First-principles data

La6As3P2Se [C2/m] by r²SCAN+rVV10 → ΔEf -1.9 eV/atom
NaBiMgS3 [P21/m] by r2SCAN → ΔEf -1.1 eV/atom
RhPSe [Pmn21] by r2SCAN → ΔEf -0.7 eV/atom
Y5TaRu6 [Immm] by r2SCAN → ΔEf -0.4 eV/atom
La5Ge2Te2 [Cmce] by r²SCAN+rVV10 → ΔEf -1.3 eV/atom
CoPd3In2Se6 [P-3m1] by r2SCAN → ΔEf -0.4 eV/atom
NaTl3Np2Te6 [C2/m] by r²SCAN+rVV10 → ΔEf -0.9 eV/atom
CaLaPH2 [Cmcm] by r2SCAN → ΔEf -1.1 eV/atom
Na2CeNpCl8 [P-1] by r²SCAN+U → ΔEf -2.4 eV/atom
NbV2W2 [R-3m] by r2SCAN → ΔEf 0.0 eV/atom
Y3Ga4Al7 [C2/m] by r2SCAN → ΔEf -0.5 eV/atom
Tl2Pb7 [P-31m] by r2SCAN → ΔEf 0.0 eV/atom